Simulation summary

Cu8Rh3Sr3 (Immm, #71); r2SCAN; Sr 4d PDOS at E_F (states/eV/Sr atom) 0.31; Rh 4d PDOS at E_F (states/eV/Rh atom) 1.05; Cu 3d PDOS at E_F (states/eV/Cu atom) 0.13